* TiZrS2Se2 (Pm, No. 6): PW91 computed band gap 0.00 eV
* TiTaSi2 (Cmmm, No. 65): LDA lattice constant a 3.513 Å, lattice constant b 4.453 Å, lattice constant c 7.452 Å, density 8.118 g/cm³, mean distance to the nearest neighbour 2.542 Å, shortest distance between two atoms 2.523 Å